{"compound": "Pb3ZrTi2O9", "space_group": "Pm, #6", "system": "-0.5% [010] uniaxial strain", "method": "r2SCAN", "V/N [Å³ per atom]": 13.6}
{"compound": "PbBi2Te4", "space_group": "I-4m2", "system": "at 1.5 GPa", "method": "optB88-vdW", "V/N [Å³ per atom]": 36.2}
{"compound": "Hf4SnO10", "space_group": "C2/m, #12", "method": "PBEsol", "V/N [Å³ per atom]": 10.6}
{"compound": "LaY2NbO7", "space_group": "Cmcm, #63", "method": "PBE", "V/N [Å³ per atom]": 13.9}
{"compound": "CrTaS4", "space_group": "P-6m2", "method": "optB88-vdW", "V/N [Å³ per atom]": 18.2}
{"compound": "V6CN5", "space_group": "P2/m, #10", "method": "PBEsol", "V/N [Å³ per atom]": 8.5}
{"compound": "Al4N3P", "space_group": "P-6m2, #187", "method": "LDA", "remark": "doubtful: it relaxed to a cell whose proportions differ from the given one's by over 8%", "V/N [Å³ per atom]": 16.7}
{"compound": "Zr3MoC4", "space_group": "C2/m, #12", "method": "PBE", "V/N [Å³ per atom]": 12.3}
{"compound": "PtAgCuAl", "space_group": "Pmmm", "system": "at 6 GPa", "method": "PBEsol", "V/N [Å³ per atom]": 13.7}
{"compound": "CaSe2", "space_group": "I4/mmm", "system": "+2% uniaxial strain along [001]", "method": "PBEsol+D3", "V/N [Å³ per atom]": 24.6}
{"compound": "In3As2Sb", "space_group": "P3m1, #156", "method": "PBE+D3(BJ)", "V/N [Å³ per atom]": 30.4}
{"compound": "zinc-blende SiGe", "space_group": "F-43m", "method": "PBE", "V/N [Å³ per atom]": 22.1}